Calculated properties

an Au adatom on Ta(100) was studied in transition-state theory on r2SCAN+rVV10 (remark: this method missed its lab check on barriers), where its single-path hopping rate in the most favourable direction at 25 °C equals 60 s⁻¹, its single-path hopping rate in the most favourable direction at 100 °C equals 7200 s⁻¹, its single-path hopping rate in the most favourable direction at 250 °C equals 1.7e+06 s⁻¹ and its single-path hopping rate in the most favourable direction at 400 °C equals 3.5e+07 s⁻¹. Within HSE06 (partly with r2SCAN force constants) + T-matrix and Boltzmann transport, sulfur on a lattice site in elemental silicon (neutral, 1e20 defects/cm³) (remark: the same calculation in r2SCAN missed its lab check; rough, as its electronic state depends on the k-points; the force constants are rough) is found to have a lattice thermal conductivity κL at 300 K in the mass-only approximation for defect scattering of 172 W/(m·K) and a lattice thermal conductivity κL at 300 K including only the force-constant perturbation of the defect of 61.7 W/(m·K). Au on Si's site in 4H-SiC (P63mc) (4H polytype, charge 0, spin 3/2, on the hexagonal site of Si, about C3v symmetry, nucleus: C with 4 Si at 1.88 to 1.89 Å, 4.77 Å from the atom with the most spin, mean of 3 alike) was studied in HSE06, where its A(¹³C) principal value (smallest in magnitude) equals 3.74 MHz, its intermediate-magnitude principal value of the ¹³C hyperfine tensor equals 3.84 MHz, its ¹³C hyperfine tensor eigenvalue with the largest absolute value equals 7.51 MHz and its part of the ¹³C hyperfine constant a_iso due to core-electron spin polarization equals -1.18 MHz. The reaction Mg(C5H5)2(g) → MgC5H5* + C5H5* (dissociative adsorption; MgC5H5 goes to the In atom and C5H5 to the P atom) at two top atoms that face each other across a trough (bare In and bare P) on clean (110)-oriented InP surface (1.47 nm² cell) was studied in transition-state theory on HSE06-D3(BJ)//r2SCAN+rVV10 (remark: r2SCAN+rVV10 missed its lab check on barriers; a lower path may exist), where its base-10 logarithm of the rate constant (s⁻¹) at 400 °C, with an intermediate as the initial state equals 1.8, its base-10 logarithm of the rate constant (s⁻¹) at 550 °C, with an intermediate as the initial state equals 3.6 and its base-10 logarithm of the rate constant (s⁻¹) at 700 °C, with an intermediate as the initial state equals 4.9. the gas-phase protolysis TaH3Cp2 + PH3 → TaH2(PH2)Cp2 + H2 was studied in ωB97X-D3(BJ), where its ΔrS(298 K, 1 bar) equals -35.5 J/(mol K) and its zero-point energy correction to the reaction enthalpy equals -5.2 kJ mol⁻¹. Within r2SCAN ΔSCF on r2SCAN+rVV10 geometries, a surface Co atom (bonded to 9 Co, and to Hf of the adsorbate; 0.1 Å below the adsorbate-free surface's top heavy atom; one of 2 alike) beside intact adsorbed HfF4 on bare Co(0001) (coverage 1.19 per nm²) (remark: its lab check passed, but had no case like this; about the mean of a spin-split line) is found to have a Co 2p3/2 core-level shift with respect to the substrate line of -0.13 eV, an initial-state component of the Co 2p3/2 binding energy shift with respect to the substrate line of -0.17 eV and a Co 2p3/2 core-level shift from the substrate line (final-state part only) of 0.04 eV. the 8-formula-unit CaTiO3 perovskite supercell with 1 La substituted for Ca and 1 Sc for Ti (one quasi-random cell, stress-free, space group P1) was studied in PBEsol (remark: not checked against measurements), where its lowest Γ-point optical phonon frequency (40-atom cell, no LO-TO splitting) equals 53 cm^-1 and its maximum optical phonon frequency at Γ (40-atom cell, LO–TO splitting neglected) equals 785 cm^-1. Within r2SCAN, a substitutional arsenic impurity at the oxygen site in m-zirconium oxide (on the O site with 3 Zr neighbours at a mean 2.09 Å, net spin 1 μB at charge +6 and 0 μB at charge +5, in a metastable form at charge +5) (remark: it has rearranged away from the named sites; one charge is never the lowest (negative U); an unsure charge correction; the host also self-traps holes; such energies were too low in their lab check) is found to have a vertical excitation energy from the VBM to the defect level, initial charge state +6 of 1.80 eV. The reaction Si-N-H* + TaCl5 → Si-N-TaCl4* + HCl (next cycle's ligand exchange; following N-H* + SiCl4 → N-SiCl3* + HCl and then N-SiCl3* + NH3 → N-SiCl2(NH2)* + HCl and then N-SiCl2(NH2)* + NH3 → N-SiCl(NH2)2* + HCl and then N-SiCl(NH2)2* + NH3 → N-Si(NH2)3* + HCl; the grafted Si is bonded to one NH of the surface) on β-Si3N4(0001) with 6.0 NH2 and 6.0 NH per nm² (1.50 nm² cell) was studied in transition-state theory on r2SCAN+rVV10 (remark: this method missed its lab check on barriers; a higher saddle may lie on the way; the products lie above the transition state), where its log10 reaction rate (s⁻¹ per free site, from the gas, 1 Torr, 400 °C) equals 4.3, its log10 of the first-order rate constant in s⁻¹ for barrier crossing from the adsorbed state at 100 °C equals -1.8, its log10 of the first-order rate constant in s⁻¹ for barrier crossing from the adsorbed state at 200 °C equals 1.2, its log10 of the first-order rate constant in s⁻¹ for barrier crossing from the adsorbed state at 300 °C equals 3.1 and its log10 of the first-order rate constant in s⁻¹ for barrier crossing from the adsorbed state at 400 °C equals 4.5. Al(CH3)Cl adsorbed on (110)-oriented, Al/Rh-terminated RhAl after prior adsorption of 5.9 Al(CH3) per nm² (1.01 nm² cell) was studied in r2SCAN+rVV10//rev-vdW-DF2 (remark: the same calculation in rev-vdW-DF2 missed its lab check on clean surfaces), where its reaction energy to form it from solid aluminum and gaseous CH4, HCl and H2 equals -2.07 eV and its weakening of adsorption relative to the clean surface (positive if weaker) equals 0.19 eV. Within PBEsol, Ga-doped antipolar orthorhombic Pbca ZrO2 with 12.5% Ga on the cation sites and 3.12% charge-compensating O vacancies on the O sites (clamped to the polar phase's (111) plane at +2% biaxial strain, in its own lowest orientation, one quasi-random Zr28Ga4O62 cell) (remark: not checked against measurements) is found to have a pseudocubic lattice parameter, shortest axis of 5.054 Å, an intermediate edge length of the pseudocubic cell of 5.112 Å and a longest edge of the pseudocubic cell of 5.250 Å. Within ωB97M-V//r2SCAN+rVV10, the ligand transfer F* + Hhfac → hfac* + HF, which hands hfac to the added Ga atom (originally bonded to 6 F) on GaF3(01-12) with one added GaF3 unit (2.01 nm² cell) (remark: not checked against measurements) is found to have a ΔE_min of the bound states found relative to the separated reactants of -1.75 eV. Within PBE0-D3(BJ) on r2SCAN+rVV10 geometries, the reaction Nb-O + H2 → Nb-H + H-O of one molecule with one Nb-O bond in amorphous phase of Nb2O5 (at one 1.88 Å bond picked for a low transition state and for a low product, with the attacked Nb bonded to 5 O, and the leaving O to 2 Nb at an angle of 99° to the bond) (remark: a learned potential made the glass) is found to have a calculated supercell bandgap at the Γ point prior to insertion of the molecule of 4.87 eV and a calculated Eg(Γ) of the cell in the reactant complex of 4.89 eV. Within r2SCAN, a substitutional chlorine impurity at the oxygen site adjacent to a substitutional fluorine impurity at the oxygen site in corundum (aluminium oxide) (charge -2) (remark: leaves out electrons in basins with no nucleus) is found to have a q_Bader(Al) for one atom 2.9 Å from the defect center of 2.49 e, a q_Bader(Al) for one atom 3.0 Å from the defect center of 2.53 e, a q_Bader(Al) for one atom 3.1 Å from the defect center of 2.09 e, an average Bader charge of 2 Al atoms 3.2 Å from the defect center of 2.50 e, a q_Bader(O) for one atom 3.3 Å from the defect center of -1.66 e and a q_Bader(O) for one atom 3.6 Å from the defect center of -1.71 e. A Ga atom (with a share of the trapped electrons; neighbours O at 1.85, 1.88 and 1.90 Å; nearest metal Zn at 2.38 Å; 2.46 Å from the defect) at an O vacancy holding one H (charge -1; as H on metal; the missing O was bonded to 2 Ga and 1 Zn; nearest metals Ga at 1.7 Å, Zn at 1.9 Å, Ga at 2.5 Å, Zn at 3.2 Å and Ga at 3.3 Å) in In-Ga-Zn oxide (amorphous, 1:3:6 metal atomic ratio) was studied in r2SCAN ΔSCF (remark: not checked against measurements; a learned potential made the glass; it may ionize in a larger cell; metals trap two of the electrons, and in HSE06 such forms are almost never as stable as charge +1; without the cell's charged background, about 0.2 eV higher per unit of positive charge), where its ΔEB(Ga 2p) with respect to the pristine-film Ga average equals -1.01 eV. Within r2SCAN on r2SCAN+rVV10 geometries, a surface O atom (bonded to H and 3 La; 0.4 Å above the adsorbate-free surface's top heavy atom) beside reacted acetylacetone (enol) (split into C5H7O2 (on La) and H (on O)) on bare h-La2O3(0001) (coverage 0.83 per nm²) (remark: other products may be lower; a little less sure, as it converged slowly) is found to have a Bader atomic charge q(O) in the core-hole final state, hole charge counted of -0.84 e. The reaction CH3* + H* → CH2* + H2(g) (elimination from an adsorbed fragment; the group's H leaves with the other site's H) at two neighbouring top atoms (In-CH3 and In-H) on otherwise H-terminated InN(0001) (H on three top atoms in four, 1.30 nm² cell) was studied in transition-state theory on rev-vdW-DF2//r2SCAN+rVV10 (remark: not checked against measurements), where its log10 of k in 1/s for the activated step at a temperature of 400 °C equals -3.7, its log10 of k in 1/s for the activated step at a temperature of 550 °C equals -1.0 and its log10 of k in 1/s for the activated step at a temperature of 700 °C equals 0.9. An O atom (bonded to 1 Ga and 3 Zn; 2.74 Å from the defect) at an O vacancy holding one H (charge +1; as H on metal; the missing O was bonded to 2 Ga and 1 Zn; nearest metals Ga at 1.7 Å, Zn at 2.0 Å, Ga at 2.9 Å, Zn at 3.1 Å and Ga at 3.4 Å) in Ga-Zn-O in the amorphous phase (Ga:Zn at. ratio 1:5) was studied in r2SCAN (remark: not checked against measurements; a learned potential made the glass; without the cell's charged background, about 0.2 eV higher per unit of positive charge; with the core hole its sign may differ), where its initial-state O 1s core-level binding energy shift relative to the O average in the defect-free film equals 0.46 eV and its defect-induced initial-state shift in the O 1s binding energy of the same atom equals 0.07 eV. CH3CH(CH3)NCHCH3 on Al-terminated NiAl(100) was studied in rev-vdW-DF2 (remark: this method missed its lab check), where its adsorbate binding energy (negative = attractive) equals -2.43 eV and its formation energy relative to CH4(g), NH3(g) and H2(g) equals 2.09 eV. Within r2SCAN, Hf0.5Zr0.5O2:(Al,W) in the polar Pca2₁ phase, on 6.25% and 3.12% of cation sites respectively (stress-free, one quasi-random Zr15Hf14Al2WO64 cell, lowest unconstrained path found for polarization reversal in 32 formula units) (remark: not checked against measurements; may be too low; the saddle is unconfirmed) is found to have a polarisation switching barrier of 10.4 meV per formula unit. Within ωB97M-V/C-PCM//B3LYP-D4, the aqueous oxidation of the Ge-Si bond of Ge(OH)3-SiH3 (a cluster model of SiGe) by peracetic acid (3 further explicit waters, etchant at 1 mol/L, multistep oxidation) (remark: this method missed its lab check) is found to have a Gibbs energy of the first transition state relative to the separated reactants (Si-O forms, Ge-Si breaks and 3 H transfers, 25 °C) of 73.3 kJ/mol, a ΔG of INT relative to isolated reactants at 25 °C (bond broken, vacated site empty) of 4.1 kJ mol⁻¹ and a Gibbs energy of the second transition state relative to the separated reactants (Ge-O forms, O-O breaks and H transfer, 25 °C) of 29.8 kJ/mol. Within RPBE on r2SCAN geometries, calcium diffusion by exchange with a vacancy in zirconium disilicide (Cmcm) (on Si's site, paired with a vacancy of Si, axes c < a < b) (remark: not checked against measurements) is found to have an Eb(solute–vacancy), with Eb > 0 for attraction of 0.96 eV. Within r2SCAN-D4//ωB97X-D3(BJ), the gas-phase protolysis RhCp(CO)2 + CH3SH → Rh(CH3S)(CO)2 + CpH (remark: the same calculation in ωB97M-V missed its lab check on transition metals' reaction enthalpies) is found to have a ΔHr(T = 298 K) of 100.1 kJ mol⁻¹. Ge on Si's site next to interstitial Cu in alpha-quartz SiO2 (P3221) (charge +1, atom: Ge with 4 O at 1.71 to 1.79 Å, part of the defect) was studied in PBEsol ΔSCF on r2SCAN geometries (remark: such values missed their lab check), where its Ge 2p core-level shift with respect to Ge_Si in the 0 charge state equals 1.15 eV.